Computed values

We ran r2SCAN+rVV10 on NbMo2Si6 [No. 21] ((001) biaxial strain, ε = -1%) and found that its calculated E_g is 0.00 eV. We ran rev-vdW-DF2 on CaRh2Sn2 [No. 69] and found that its calculated E_g is 0.00 eV.